First-principles data

r2SCAN with spin–orbit coupling run on Ba2SeS (R-3m), electrons finished: Seebeck coefficient at 600 K (doping 1e+18 per cm³) = -591 μV/K, Seebeck coefficient at 600 K (doping 1e+19 per cm³) = -393 μV/K, Seebeck coefficient at 600 K (doping 1e+20 per cm³) = -204 μV/K, Seebeck coefficient at 600 K (doping 1e+21 per cm³) = -65 μV/K
HSE06 with spin–orbit coupling run on Ga3BN4 (Cm), electrons finished: Seebeck coefficient at 600 K (doping 1e+18 per cm³) = -428 μV/K, Seebeck coefficient at 600 K (doping 1e+19 per cm³) = -236 μV/K, Seebeck coefficient at 600 K (doping 1e+20 per cm³) = -84 μV/K
r2SCAN with spin–orbit coupling run on LiScSiO4 (Pnma, #62), holes finished: Seebeck coefficient at 600 K (doping 1e+18 per cm³) = 803 μV/K, Seebeck coefficient at 600 K (doping 1e+19 per cm³) = 605 μV/K, Seebeck coefficient at 600 K (doping 1e+20 per cm³) = 406 μV/K, Seebeck coefficient at 600 K (doping 1e+21 per cm³) = 204 μV/K
HSE06 with spin–orbit coupling run on monoclinic zirconium oxide (P21/c, #14), holes finished: Seebeck coefficient at 600 K (doping 1e+18 per cm³) = 748 μV/K, Seebeck coefficient at 600 K (doping 1e+19 per cm³) = 550 μV/K, Seebeck coefficient at 600 K (doping 1e+20 per cm³) = 352 μV/K, Seebeck coefficient at 600 K (doping 1e+21 per cm³) = 156 μV/K
HSE06 with spin–orbit coupling run on YScO3 (yttrium orthoscandate) (Imma, #74), negative charge carriers (e⁻) finished: Seebeck coefficient at 600 K (doping 1e+18 per cm³) = -527 μV/K, Seebeck coefficient at 600 K (doping 1e+19 per cm³) = -331 μV/K, Seebeck coefficient at 600 K (doping 1e+20 per cm³) = -155 μV/K, Seebeck coefficient at 600 K (doping 1e+21 per cm³) = -75 μV/K
HSE06 with spin–orbit coupling run on Ag3In(PO4)2 (C2/m), electrons finished: Seebeck coefficient at 600 K (doping 1e+18 per cm³) = -477 μV/K, Seebeck coefficient at 600 K (doping 1e+19 per cm³) = -282 μV/K, Seebeck coefficient at 600 K (doping 1e+20 per cm³) = -113 μV/K
r2SCAN with spin–orbit coupling run on BiMg2VO6 (Cmcm, #63), negative charge carriers (e⁻) finished: Seebeck coefficient at 600 K (doping 1e+18 per cm³) = -661 μV/K, Seebeck coefficient at 600 K (doping 1e+19 per cm³) = -463 μV/K, Seebeck coefficient at 600 K (doping 1e+20 per cm³) = -265 μV/K, Seebeck coefficient at 600 K (doping 1e+21 per cm³) = -75 μV/K
HSE06 with spin–orbit coupling run on β-Ba3Y(BO3)3, negative charge carriers (e⁻) finished: Seebeck coefficient at 600 K (doping 1e+18 per cm³) = -668 μV/K, Seebeck coefficient at 600 K (doping 1e+19 per cm³) = -471 μV/K, Seebeck coefficient at 600 K (doping 1e+20 per cm³) = -284 μV/K, Seebeck coefficient at 600 K (doping 1e+21 per cm³) = -119 μV/K
HSE06 with spin–orbit coupling run on MgAl2Te2Se2 (C2), electrons finished: Seebeck coefficient at 600 K (doping 1e+18 per cm³) = -444 μV/K, Seebeck coefficient at 600 K (doping 1e+19 per cm³) = -252 μV/K, Seebeck coefficient at 600 K (doping 1e+20 per cm³) = -105 μV/K
r2SCAN with spin–orbit coupling run on Zn2OS (I-42d, #122), holes finished: Seebeck coefficient at 600 K (doping 1e+18 per cm³) = 699 μV/K, Seebeck coefficient at 600 K (doping 1e+19 per cm³) = 501 μV/K, Seebeck coefficient at 600 K (doping 1e+20 per cm³) = 311 μV/K, Seebeck coefficient at 600 K (doping 1e+21 per cm³) = 159 μV/K
HSE06 with spin–orbit coupling run on AgAs2 (P21/c, #14), negative charge carriers (e⁻) finished: Seebeck coefficient at 600 K (doping 1e+18 per cm³) = -594 μV/K, Seebeck coefficient at 600 K (doping 1e+19 per cm³) = -399 μV/K, Seebeck coefficient at 600 K (doping 1e+20 per cm³) = -222 μV/K, Seebeck coefficient at 600 K (doping 1e+21 per cm³) = -82 μV/K
HSE06 with spin–orbit coupling run on Nb3S5 (P1, #1), holes finished: Seebeck coefficient at 600 K (doping 1e+18 per cm³) = 50 μV/K, Seebeck coefficient at 600 K (doping 1e+19 per cm³) = 52 μV/K, Seebeck coefficient at 600 K (doping 1e+20 per cm³) = 62 μV/K, Seebeck coefficient at 600 K (doping 1e+21 per cm³) = 34 μV/K